First-principles data

Co₂K₂O₉W₂ [#139] by r²SCAN => net magnetic moment 0.00 μB/atom
MnTe₂Zn [#129] by r²SCAN+rVV10 => net magnetic moment 0.00 μB/atom
Cu₇Pd₉ [#221] by r²SCAN => net magnetic moment 0.00 μB/atom
Ba₃CuIrO₆ [#15] by r²SCAN => net magnetic moment 0.00 μB/atom
NaIO₃ (sodium iodate) [#9] by r²SCAN+rVV10 => net magnetic moment 0.00 μB/atom
CaPtO2 [C2/m] by HSE06 => net magnetic moment 0.00 μB/atom
FeMoO4 [I-4m2] by r²SCAN+U => net magnetic moment 0.00 μB/atom
CdHfO₃ (cadmium hafnate) [#155] by r²SCAN => net magnetic moment 0.00 μB/atom